Computed values

compound, symmetry, system, theory, result
MnFe5Ge3, P-31m, -, r²SCAN, ΔH_f 0.01 eV per atom
Co2 Ge1 Ti1, #225, -, "phonons alone in PBEsol, with the spins held in order, at 300 K", mean free path of conduction electrons at 300 K limited by lattice vibrations alone 6.31 nm; phonon-limited electrical resistivity at 300 K 42.03 uOhm cm
Ge1 Ni3 S1, #62, "wavelength: 633, thickness: 10", r2SCAN+rVV10, color coordinate difference a* − b* -4.9
Ni3Sn2, Pnma, "(302) surface, no spin", r²SCAN, surface energy γ 1.41 J/m^2